When 2H-WSe₂:F (P63/mmc, [F] = 3.2×10²⁰ cm⁻³, 1% of Se sites) (bulk layered crystal, periodic neutral dopants, undoped r2SCAN+rVV10 lattice, site symmetry m, no SOC) is calculated with r²SCAN on r²SCAN+rVV10 geometries (remark: not checked against measurements; another form is close in energy, and other methods may prefer it), the EC at 0.25 of K→H minus E_CBM (undoped host) is 0.256 eV, the variation with doping of Ec − E_CBM for the valley at 0.25 of the way from K to H is -0.017 eV, the energy separation of the K valence valley below the VBM in the pristine host is 0.224 eV and the doping-induced change in the depth of the K valence valley below the VBM is 0.002 eV.
We ran TASK on r²SCAN+rVV10 geometries on 2H-WSe₂ (P63/mmc) with 12.5% of the W atoms replaced by V (2.0×10²¹ cm⁻³) (layered bulk, neutral dopants in a periodic supercell, undoped r2SCAN+rVV10 lattice parameters, without SOC) (remark: not checked against measurements) and found that its EC at 0.25 of K→H minus E_CBM (undoped host) is 0.096 eV, its variation with doping of Ec − E_CBM for the valley at 0.25 of the way from K to H is -0.057 eV, its energy separation of the K valence valley below the VBM in the pristine host is 0.222 eV and its doping-induced change in the depth of the K valence valley below the VBM is 0.100 eV.
When 2H-WS₂:I (P63/mmc, [I] = 3.7×10²⁰ cm⁻³, 1% of S sites) (layered bulk, neutral dopants in a periodic supercell, undoped r2SCAN+rVV10 lattice parameters, without SOC) is calculated with LAK on r²SCAN+rVV10 geometries (remark: not checked against measurements; its carriers are neither clearly free nor bound), the EC at 0.25 of K→H minus E_CBM (undoped host) is 0.163 eV.